Relaxed structures from a DFT study of CHC(O)CO adsorbed on Ir(100)

They can include metastable forms and reference structures, such as a clean host or a free molecule. Learned potentials proposed many of the starting structures, and made any amorphous part.

A slab (C3HIr80O2), relaxed in rev-vdW-DF2 with the first 48 atoms held:
86
Lattice="10.9144 0 0 0 10.9144 0 0 0 25" pbc="T T F"
Ir 0 0 6
Ir 2.729 0 6
Ir 5.457 0 6
Ir 8.186 0 6
Ir 0 2.729 6
Ir 2.729 2.729 6
Ir 5.457 2.729 6
Ir 8.186 2.729 6
Ir 0 5.457 6
Ir 2.729 5.457 6
Ir 5.457 5.457 6
Ir 8.186 5.457 6
Ir 0 8.186 6
Ir 2.729 8.186 6
Ir 5.457 8.186 6
Ir 8.186 8.186 6
Ir 1.364 1.364 7.929
Ir 4.093 1.364 7.929
Ir 6.822 1.364 7.929
Ir 9.55 1.364 7.929
Ir 1.364 4.093 7.929
Ir 4.093 4.093 7.929
Ir 6.822 4.093 7.929
Ir 9.55 4.093 7.929
Ir 1.364 6.822 7.929
Ir 4.093 6.822 7.929
Ir 6.822 6.822 7.929
Ir 9.55 6.822 7.929
Ir 1.364 9.55 7.929
Ir 4.093 9.55 7.929
Ir 6.822 9.55 7.929
Ir 9.55 9.55 7.929
Ir 0 0 9.859
Ir 2.729 0 9.859
Ir 5.457 0 9.859
Ir 8.186 0 9.859
Ir 0 2.729 9.859
Ir 2.729 2.729 9.859
Ir 5.457 2.729 9.859
Ir 8.186 2.729 9.859
Ir 0 5.457 9.859
Ir 2.729 5.457 9.859
Ir 5.457 5.457 9.859
Ir 8.186 5.457 9.859
Ir 0 8.186 9.859
Ir 2.729 8.186 9.859
Ir 5.457 8.186 9.859
Ir 8.186 8.186 9.859
Ir 1.366 1.368 11.811
Ir 4.096 1.365 11.812
Ir 6.82 1.366 11.811
Ir 9.544 1.363 11.804
Ir 1.367 4.101 11.818
Ir 4.097 4.088 11.811
Ir 6.82 4.094 11.815
Ir 9.541 4.087 11.805
Ir 1.369 6.842 11.834
Ir 4.094 6.808 11.824
Ir 6.824 6.815 11.817
Ir 9.565 6.821 11.838
Ir 4.087 9.545 11.822
Ir 9.566 9.532 11.834
Ir 1.356 9.556 11.84
Ir 6.823 9.552 11.81
Ir 2.731 0.029 13.637
Ir 5.462 0.007 13.635
Ir 8.184 0.005 13.635
Ir 10.907 0.037 13.634
Ir 2.731 2.728 13.634
Ir 5.456 2.728 13.635
Ir 8.185 2.727 13.635
Ir 10.911 2.725 13.629
Ir 5.454 5.446 13.641
Ir 8.192 5.449 13.639
Ir 5.482 8.184 13.631
Ir 8.16 8.184 13.633
Ir 10.911 5.426 13.695
Ir 2.719 5.454 13.719
Ir 2.809 8.228 13.734
Ir 10.845 8.226 13.741
C 1.335 5.897 15.21
C 1.291 7.356 15.514
C 2.647 8.059 15.711
O 0.212 8.023 15.787
H 1.335 5.243 16.097
O 3.25 8.334 16.702

A slab (C3HIr80O2), relaxed in rev-vdW-DF2 with the first 48 atoms held:
86
Lattice="10.9144 0 0 0 10.9144 0 0 0 25" pbc="T T F"
Ir 0 0 6
Ir 2.729 0 6
Ir 5.457 0 6
Ir 8.186 0 6
Ir 0 2.729 6
Ir 2.729 2.729 6
Ir 5.457 2.729 6
Ir 8.186 2.729 6
Ir 0 5.457 6
Ir 2.729 5.457 6
Ir 5.457 5.457 6
Ir 8.186 5.457 6
Ir 0 8.186 6
Ir 2.729 8.186 6
Ir 5.457 8.186 6
Ir 8.186 8.186 6
Ir 1.364 1.364 7.929
Ir 4.093 1.364 7.929
Ir 6.822 1.364 7.929
Ir 9.55 1.364 7.929
Ir 1.364 4.093 7.929
Ir 4.093 4.093 7.929
Ir 6.822 4.093 7.929
Ir 9.55 4.093 7.929
Ir 1.364 6.822 7.929
Ir 4.093 6.822 7.929
Ir 6.822 6.822 7.929
Ir 9.55 6.822 7.929
Ir 1.364 9.55 7.929
Ir 4.093 9.55 7.929
Ir 6.822 9.55 7.929
Ir 9.55 9.55 7.929
Ir 0 0 9.859
Ir 2.729 0 9.859
Ir 5.457 0 9.859
Ir 8.186 0 9.859
Ir 0 2.729 9.859
Ir 2.729 2.729 9.859
Ir 5.457 2.729 9.859
Ir 8.186 2.729 9.859
Ir 0 5.457 9.859
Ir 2.729 5.457 9.859
Ir 5.457 5.457 9.859
Ir 8.186 5.457 9.859
Ir 0 8.186 9.859
Ir 2.729 8.186 9.859
Ir 5.457 8.186 9.859
Ir 8.186 8.186 9.859
Ir 1.364 1.359 11.827
Ir 4.089 1.36 11.821
Ir 6.822 1.366 11.815
Ir 9.554 1.36 11.821
Ir 1.364 4.087 11.822
Ir 4.089 4.093 11.821
Ir 6.822 4.102 11.821
Ir 9.554 4.093 11.82
Ir 1.364 6.823 11.815
Ir 4.089 6.817 11.812
Ir 6.822 6.825 11.809
Ir 9.554 6.817 11.812
Ir 1.364 9.555 11.826
Ir 4.094 9.55 11.822
Ir 6.822 9.551 11.823
Ir 9.549 9.55 11.822
Ir -0.001 2.729 13.642
Ir 2.729 2.729 13.642
Ir 0.001 5.457 13.638
Ir 2.727 5.457 13.638
Ir 5.449 5.483 13.64
Ir 8.194 5.482 13.64
Ir 2.731 8.184 13.639
Ir 5.454 8.173 13.632
Ir 8.189 8.173 13.632
Ir 10.912 8.184 13.639
Ir 2.736 10.912 13.643
Ir 10.906 10.912 13.643
Ir 5.467 2.735 13.668
Ir 8.176 2.735 13.667
Ir 5.461 10.911 13.708
Ir 8.182 10.911 13.708
C 6.822 0.129 15.273
C 6.822 2.771 15.363
H 6.821 10.162 15.931
O 6.822 3.819 16.006
C 6.82 1.357 16.114
O 6.819 1.348 17.32

A slab (C3HIr80O2), relaxed in rev-vdW-DF2 with the first 48 atoms held:
86
Lattice="10.9144 0 0 0 10.9144 0 0 0 25" pbc="T T F"
Ir 0 0 6
Ir 2.729 0 6
Ir 5.457 0 6
Ir 8.186 0 6
Ir 0 2.729 6
Ir 2.729 2.729 6
Ir 5.457 2.729 6
Ir 8.186 2.729 6
Ir 0 5.457 6
Ir 2.729 5.457 6
Ir 5.457 5.457 6
Ir 8.186 5.457 6
Ir 0 8.186 6
Ir 2.729 8.186 6
Ir 5.457 8.186 6
Ir 8.186 8.186 6
Ir 1.364 1.364 7.929
Ir 4.093 1.364 7.929
Ir 6.822 1.364 7.929
Ir 9.55 1.364 7.929
Ir 1.364 4.093 7.929
Ir 4.093 4.093 7.929
Ir 6.822 4.093 7.929
Ir 9.55 4.093 7.929
Ir 1.364 6.822 7.929
Ir 4.093 6.822 7.929
Ir 6.822 6.822 7.929
Ir 9.55 6.822 7.929
Ir 1.364 9.55 7.929
Ir 4.093 9.55 7.929
Ir 6.822 9.55 7.929
Ir 9.55 9.55 7.929
Ir 0 0 9.859
Ir 2.729 0 9.859
Ir 5.457 0 9.859
Ir 8.186 0 9.859
Ir 0 2.729 9.859
Ir 2.729 2.729 9.859
Ir 5.457 2.729 9.859
Ir 8.186 2.729 9.859
Ir 0 5.457 9.859
Ir 2.729 5.457 9.859
Ir 5.457 5.457 9.859
Ir 8.186 5.457 9.859
Ir 0 8.186 9.859
Ir 2.729 8.186 9.859
Ir 5.457 8.186 9.859
Ir 8.186 8.186 9.859
Ir 1.363 1.365 11.818
Ir 4.091 1.374 11.819
Ir 6.818 1.372 11.823
Ir 9.549 1.365 11.817
Ir 1.358 4.101 11.83
Ir 4.071 4.111 11.849
Ir 6.818 4.091 11.821
Ir 9.546 4.084 11.818
Ir 1.37 6.826 11.83
Ir 4.101 6.827 11.807
Ir 6.832 6.82 11.814
Ir 9.555 6.816 11.819
Ir 1.366 9.548 11.808
Ir 4.098 9.547 11.81
Ir 9.543 9.549 11.802
Ir 6.824 9.554 11.81
Ir 5.456 0 13.636
Ir 5.45 2.725 13.648
Ir 8.187 2.725 13.64
Ir 5.487 5.465 13.637
Ir 8.199 5.456 13.638
Ir 2.74 8.229 13.641
Ir 5.466 8.191 13.634
Ir 8.188 8.19 13.634
Ir 10.905 8.204 13.63
Ir 2.73 10.906 13.628
Ir 8.186 10.913 13.635
Ir 10.906 10.894 13.626
Ir 2.71 2.705 13.722
Ir 10.901 2.701 13.699
Ir 2.833 5.443 13.728
Ir 10.886 5.485 13.713
C 1.287 5.348 15.249
C 1.319 2.788 15.286
O 2.096 6.251 15.665
H 1.335 1.916 15.955
C 1.157 4.04 16.075
O 0.928 4.086 17.263

A slab (C3HIr80O2), relaxed in rev-vdW-DF2 with the first 48 atoms held:
86
Lattice="10.9144 0 0 0 10.9144 0 0 0 25" pbc="T T F"
Ir 0 0 6
Ir 2.729 0 6
Ir 5.457 0 6
Ir 8.186 0 6
Ir 0 2.729 6
Ir 2.729 2.729 6
Ir 5.457 2.729 6
Ir 8.186 2.729 6
Ir 0 5.457 6
Ir 2.729 5.457 6
Ir 5.457 5.457 6
Ir 8.186 5.457 6
Ir 0 8.186 6
Ir 2.729 8.186 6
Ir 5.457 8.186 6
Ir 8.186 8.186 6
Ir 1.364 1.364 7.929
Ir 4.093 1.364 7.929
Ir 6.822 1.364 7.929
Ir 9.55 1.364 7.929
Ir 1.364 4.093 7.929
Ir 4.093 4.093 7.929
Ir 6.822 4.093 7.929
Ir 9.55 4.093 7.929
Ir 1.364 6.822 7.929
Ir 4.093 6.822 7.929
Ir 6.822 6.822 7.929
Ir 9.55 6.822 7.929
Ir 1.364 9.55 7.929
Ir 4.093 9.55 7.929
Ir 6.822 9.55 7.929
Ir 9.55 9.55 7.929
Ir 0 0 9.859
Ir 2.729 0 9.859
Ir 5.457 0 9.859
Ir 8.186 0 9.859
Ir 0 2.729 9.859
Ir 2.729 2.729 9.859
Ir 5.457 2.729 9.859
Ir 8.186 2.729 9.859
Ir 0 5.457 9.859
Ir 2.729 5.457 9.859
Ir 5.457 5.457 9.859
Ir 8.186 5.457 9.859
Ir 0 8.186 9.859
Ir 2.729 8.186 9.859
Ir 5.457 8.186 9.859
Ir 8.186 8.186 9.859
Ir 1.364 1.365 11.823
Ir 4.092 1.364 11.822
Ir 6.822 1.369 11.826
Ir 9.551 1.364 11.822
Ir 1.364 4.095 11.815
Ir 4.097 4.089 11.821
Ir 6.822 4.088 11.827
Ir 9.546 4.089 11.821
Ir 1.364 6.831 11.821
Ir 4.097 6.822 11.82
Ir 6.822 6.816 11.822
Ir 9.546 6.822 11.82
Ir 4.097 9.545 11.812
Ir 9.546 9.545 11.812
Ir 1.364 9.553 11.809
Ir 6.821 9.552 11.815
Ir 5.449 2.726 13.643
Ir 8.194 2.726 13.642
Ir 5.457 5.458 13.642
Ir 8.186 5.458 13.642
Ir 2.737 8.211 13.64
Ir 5.458 8.185 13.638
Ir 8.185 8.185 13.638
Ir 10.906 8.211 13.64
Ir 2.732 10.902 13.632
Ir 5.455 10.913 13.639
Ir 8.188 10.913 13.639
Ir 10.911 10.902 13.632
Ir 0.004 2.725 13.708
Ir 2.724 2.725 13.708
Ir 0.01 5.464 13.668
Ir 2.719 5.464 13.668
C 1.364 2.857 15.273
C 1.367 5.5 15.364
H 1.364 1.976 15.931
O 1.367 6.547 16.006
C 1.362 4.086 16.114
O 1.356 4.077 17.32

A slab (C3HIr80O2), relaxed in rev-vdW-DF2 with the first 48 atoms held:
86
Lattice="10.9144 0 0 0 10.9144 0 0 0 25" pbc="T T F"
Ir 0 0 6
Ir 2.729 0 6
Ir 5.457 0 6
Ir 8.186 0 6
Ir 0 2.729 6
Ir 2.729 2.729 6
Ir 5.457 2.729 6
Ir 8.186 2.729 6
Ir 0 5.457 6
Ir 2.729 5.457 6
Ir 5.457 5.457 6
Ir 8.186 5.457 6
Ir 0 8.186 6
Ir 2.729 8.186 6
Ir 5.457 8.186 6
Ir 8.186 8.186 6
Ir 1.364 1.364 7.929
Ir 4.093 1.364 7.929
Ir 6.822 1.364 7.929
Ir 9.55 1.364 7.929
Ir 1.364 4.093 7.929
Ir 4.093 4.093 7.929
Ir 6.822 4.093 7.929
Ir 9.55 4.093 7.929
Ir 1.364 6.822 7.929
Ir 4.093 6.822 7.929
Ir 6.822 6.822 7.929
Ir 9.55 6.822 7.929
Ir 1.364 9.55 7.929
Ir 4.093 9.55 7.929
Ir 6.822 9.55 7.929
Ir 9.55 9.55 7.929
Ir 0 0 9.859
Ir 2.729 0 9.859
Ir 5.457 0 9.859
Ir 8.186 0 9.859
Ir 0 2.729 9.859
Ir 2.729 2.729 9.859
Ir 5.457 2.729 9.859
Ir 8.186 2.729 9.859
Ir 0 5.457 9.859
Ir 2.729 5.457 9.859
Ir 5.457 5.457 9.859
Ir 8.186 5.457 9.859
Ir 0 8.186 9.859
Ir 2.729 8.186 9.859
Ir 5.457 8.186 9.859
Ir 8.186 8.186 9.859
Ir 1.364 1.366 11.815
Ir 4.089 1.359 11.812
Ir 6.821 1.367 11.808
Ir 9.554 1.36 11.812
Ir 1.364 4.097 11.826
Ir 4.094 4.093 11.822
Ir 6.821 4.094 11.823
Ir 9.549 4.093 11.823
Ir 1.364 6.816 11.827
Ir 4.089 6.817 11.821
Ir 6.822 6.824 11.815
Ir 9.554 6.817 11.821
Ir 1.364 9.544 11.822
Ir 4.089 9.55 11.821
Ir 6.822 9.559 11.821
Ir 9.554 9.55 11.821
Ir 0.001 0 13.638
Ir 2.728 0 13.638
Ir 5.449 0.025 13.64
Ir 8.194 0.026 13.639
Ir 2.731 2.727 13.639
Ir 5.454 2.715 13.632
Ir 8.189 2.715 13.632
Ir 10.912 2.727 13.639
Ir 2.736 5.455 13.643
Ir 10.907 5.455 13.643
Ir 0 8.187 13.643
Ir 2.729 8.186 13.643
Ir 5.461 5.453 13.708
Ir 8.182 5.453 13.708
Ir 5.468 8.193 13.668
Ir 8.176 8.193 13.668
C 6.82 5.583 15.273
C 6.814 8.226 15.365
H 6.821 4.7 15.93
O 6.817 9.272 16.011
C 6.827 6.81 16.115
O 6.841 6.801 17.32
